DFT results

Si dangling bond (backed by three O) near the interface of SiO2 on Si(001) under 1.5% biaxial tension, depth 3.6 Å in a-SiO2 from interface 2, Fermi level at the Si valence-band maximum, referenced to H2 molecules by r2SCAN meta-GGA (remark: one site in one model; not checked against measurements) -> formation energy of the charge state +1 defect from the hydrogen-passivated site 2.23 eV, formation energy of the charge state 0 defect from the hydrogen-passivated site 1.89 eV